First-principles data

r²SCAN+rVV10 gives Li(NH3)B3H8 [#9] a bulk over shear modulus of 2.43, a longitudinal sound speed of 4.46 km/s, a transverse sound speed of 2.30 km/s, a mean sound speed of 2.58 km/s, a Debye temperature of 377 K and a minimum lattice thermal conductivity of 1.2 W/(m K).

r²SCAN shifted to the HSE06 gap gives K4OF2 [#55] a refractive index at 589 nm (along a) of 1.57, a refractive index at 589 nm (along b) of 1.56 and a refractive index at 589 nm (along c) of 1.54.

HSE06 gives CrF5 [#4] a calculated band gap of 3.02 eV.

r²SCAN+rVV10 gives C6H6BIO2 [#2] a nearest neighbours (H–O) of 0.98 Å, a nearest neighbours (C–H) of 1.08 Å, a nearest neighbours (B–O) of 1.37 Å, a nearest neighbours (C–C) of 1.39 Å and a nearest neighbours (C–I) of 2.12 Å.

r²SCAN gives FeNiPd6 [P4/mmm] a nearest neighbours (Fe–Pd) of 2.71 Å, a nearest neighbours (Ni–Pd) of 2.72 Å and a nearest neighbours (Pd–Pd) of 2.72 Å.

r²SCAN gives YbCu4In [#216] a states at the Fermi level per eV per atom of its element (Yb 5d) of 0.43, a states at the Fermi level per eV per atom of its element (Yb 4f) of 1.55, a states at the Fermi level per eV per atom of its element (Cu 3d) of 0.098, a states at the Fermi level per eV per atom of its element (In 5s) of 0.039 and a states at the Fermi level per eV per atom of its element (In 5p) of 0.75.

r²SCAN+U gives Ce3CI5 [#2] a density of 5.14 g/cm³.

r²SCAN+rVV10 predicts that Cs3Zn(NO3)I4 [Pnma] has a distance to the next valence band of 0.00 eV.

r²SCAN+rVV10 gives Ni5CoSe12 [#12] a plasma frequency of 2.33 eV, a rms Fermi velocity of 3.69 ×10⁵ m/s, a resistivity times mean free path of 39.1 ×10⁻¹⁶ Ω m², a lowest plasma frequency of 2.07 eV, a highest plasma frequency of 2.47 eV and a resistivity times mean free path along best axis of 36.2 ×10⁻¹⁶ Ω m².

r²SCAN predicts that Ca5Sn3F [I4/mcm] has a states at Fermi level with spin-orbit coupling of 0.59 per eV per atom.

r²SCAN gives Zr5Si2P2 [Cmce] a resistivity times mean free path along worst axis of 52.6 ×10⁻¹⁶ Ω m².

r²SCAN predicts that ordered Ta0.5Nb1.5Ru [#65] has a field gradient Vzz (Ta) of -21.7 ×10²¹ V/m², a field gradient's asymmetry (Ta) of 0.27, a quadrupole coupling size (Ta) of 1663 MHz, a highest NQR line (Ta) of 354 MHz, a field gradient Vzz (Ru) of 4.42 ×10²¹ V/m² and a field gradient's asymmetry (Ru) of 0.17.